Computed values

Formula  Symmetry  Theory  Mean linear thermal expansion at 300 K by PBEsol [10⁻⁶/K]  Mean linear thermal expansion from 300 to 1000 K by PBEsol [10⁻⁶/K]  Mean Grüneisen parameter at 300 K by PBEsol  Thermal pressure coefficient at 300 K by PBEsol [MPa/K]
A15 V3Ge  Pm-3n  PBEsol, quasi-harmonic to first order  7.8  8.4  1.54  4.66